Computed values

amorphous 35In2O3–35SnO2–25.2WO3–4.9Ga2O3 (mol%) by DFT (r2SCAN) (remark: a learned potential made the glass) → zero-frequency dielectric constant 15.4
amorphous Zr68Si32 oxide by DFT (r2SCAN) (remark: a learned potential made the glass) → zero-frequency dielectric constant 16.9
amorphous 24Ta2O5–9.3Bi2O3–66.7TeO2 (mol%) by DFT (r2SCAN) (remark: a learned potential made the glass) → zero-frequency dielectric constant 25.2
amorphous Hf0.74Y0.15Si0.11O1.4N0.35 by DFT (r2SCAN) (remark: a learned potential made the glass) → zero-frequency dielectric constant 18.6
amorphous 50.3TiO2–35.4HfO2–14.3La2O3 (mol%) by DFT (r2SCAN) (remark: a learned potential made the glass) → zero-frequency dielectric constant 24.7
amorphous Si0.59Sr0.33Ca0.08O0.651N0.626 by DFT (r2SCAN) (remark: a learned potential made the glass) → zero-frequency dielectric constant 10.7
amorphous Al50Si50 oxynitride with 44% N by DFT (r2SCAN) (remark: a learned potential made the glass) → zero-frequency dielectric constant 8.65
amorphous 65.5HfO2–14.9Al2O3–19.5ZrO2 (mol%) by DFT (r2SCAN) (remark: a learned potential made the glass) → zero-frequency dielectric constant 18.5
amorphous La73Al20Hf7 oxide by DFT (r2SCAN) (remark: a learned potential made the glass) → zero-frequency dielectric constant 21.5
amorphous 47.3Y2O3–31.2Al2O3–21.4ZrO2 (mol%) by DFT (r2SCAN) (remark: a learned potential made the glass) → zero-frequency dielectric constant 15.4
amorphous Ge26Te74 by DFT (r2SCAN) (remark: a learned potential made the glass) → zero-frequency dielectric constant 33.1
amorphous 89SiO2–11MgO (mol%) by DFT (r2SCAN) (remark: a learned potential made the glass) → zero-frequency dielectric constant 4.39
amorphous Hf71Al16Ta8Zr5 oxide by DFT (r2SCAN) (remark: a learned potential made the glass) → zero-frequency dielectric constant 17.8
amorphous Hf67Si21Al12 oxynitride with 25% N by DFT (r2SCAN) (remark: a learned potential made the glass) → zero-frequency dielectric constant 15.6
amorphous Zr54La38Ba8 oxide by DFT (r2SCAN) (remark: a learned potential made the glass) → zero-frequency dielectric constant 23.1
amorphous 52.1B2O3–18.8P2O5–29.1CaO (mol%) by DFT (r2SCAN) (remark: a learned potential made the glass) → zero-frequency dielectric constant 6.02
amorphous 51.5Al2O3–48.5HfO2 (mol%) by DFT (r2SCAN) (remark: a learned potential made the glass) → zero-frequency dielectric constant 12.1
amorphous In37Sn30Zn25Al8 oxide by DFT (r2SCAN) (remark: a learned potential made the glass) → zero-frequency dielectric constant 15.4
amorphous Si0.55Ca0.18Mg0.18Al0.09O0.608N0.658 by DFT (r2SCAN) (remark: a learned potential made the glass) → zero-frequency dielectric constant 9.61
amorphous Ge33As28Se23S16 by DFT (r2SCAN) (remark: a learned potential made the glass) → zero-frequency dielectric constant 12.4
amorphous Ta31Ge30Si24Nb15 oxide by DFT (r2SCAN) (remark: a learned potential made the glass) → zero-frequency dielectric constant 9.56
amorphous Si25As5Se70 by DFT (r2SCAN) (remark: a learned potential made the glass) → zero-frequency dielectric constant 6.07
amorphous Zr0.8Mg0.12Sr0.08O1.377N0.282 by DFT (r2SCAN) (remark: a learned potential made the glass) → zero-frequency dielectric constant 21.9
amorphous In65Sn27Mg8 oxide by DFT (r2SCAN) (remark: a learned potential made the glass) → zero-frequency dielectric constant 14.9